Simulation summary

PET-OMAD-S (machine-learned potential) gives orthorhombic ordered Zr₀.₅Ti₀.₅Si (space group Pmn2₁, orthorhombic) a modulus of rigidity (Hill average) of 93.12 GPa and an isotropic Young's modulus in the Voigt–Reuss–Hill (VRH) scheme of 229.1 GPa.

PBE gives monoclinic AlSc₂N₃ (space group C2/m, monoclinic) a ΔEf of -1.56 eV/atom.